Task: estimate the GGA-PBEsol result for Ta$_{2}$BaKO$_{6}$ (Fm$\bar{3}$m, no. 225).
Answer: volume 13 Å³ per atom

Task: estimate the HSE result for Mo$_{8}$W$_{2}$Ta (C2/m, no. 12).
Answer: computed band gap 0.0 eV

Task: estimate the HSE result for Al$_{2}$Au$_{5}$Ca$_{2}$ (P4/mmm, no. 123) (remark: doubtful).
Answer: density of states within about 0.2 eV of the Fermi level 0.269 states/eV per atom

Q: What does r²SCAN give for Zn$_{4}$BeSe$_{2}$Te$_{3}$ (R3m, no. 160)?
A: The computed band gap is 1.3 eV.